Computed values

HSE gives orthorhombic MgBe2Te3 [Cmc2_1] a calculated least direct gap of 3.35 eV, a calculated band gap with spin-orbit coupling of 2.84 eV, a density of 4.59 g/cm³ and an energy above competing phases of 34 meV/atom.
Measurements on SnS2 (CdI2 type (C6), P-3m1) find a smallest direct gap of 2.88 eV (direct transition, optical absorption). Measurements on SnS2 (CdI2 type, P-3m1) find a band gap of 2.21 eV (indirect, optical absorption). HSE predicts that tetragonal tin(IV) sulfide [I-42d] has a calculated least direct gap of 2.79 eV and a calculated band gap with spin-orbit coupling of 2.78 eV.